Computed values

Bi transport along the coincidence interface of Rh(111) with SiO2(0001) (α-quartz, O-terminated), surface cell ratio 13:4, misorientation 13.9°, ε1 = -1.5% and ε2 = -1.5% in SiO2 by DFT (r2SCAN) (remark: this method missed its lab check; an idealized interface) -> activation enthalpy of diffusion in the [-101] direction, including any defect formation enthalpy 2.61 eV, activation enthalpy of diffusion in the [1-21] direction, including any defect formation enthalpy 2.61 eV
diffusion of ruthenium along the Σ3 (112)[1-10] symmetrical tilt grain boundary in face-centered cubic copper by DFT (PBEsol) (remark: the same calculation in r2SCAN missed its lab check) -> activation enthalpy of diffusion in the [1-10] direction, including any defect formation enthalpy 1.56 eV, activation enthalpy of diffusion in the [11-1] direction, including any defect formation enthalpy 1.90 eV
niobium grain-boundary diffusion along the CSL Σ5 (310)[001] symmetric tilt boundary in face-centred cubic rhodium by DFT (r2SCAN) (remark: this method missed its lab check; may depend on the cell's width) -> activation enthalpy of diffusion in the [001] direction, including any defect formation enthalpy 1.64 eV, activation energy in the easiest direction minus the bulk value -2.04 eV, ΔQ + E_seg for the direction of lowest activation energy, with ΔQ = Q_gb − Q_bulk -2.26 eV
Mo diffusion along the Σ7 (21-30)[0001] symmetric tilt grain boundary in hcp Ru by DFT (PBEsol) (remark: the same calculation in r2SCAN missed its lab check) -> activation enthalpy of diffusion in the [4-510] direction, including any defect formation enthalpy 4.01 eV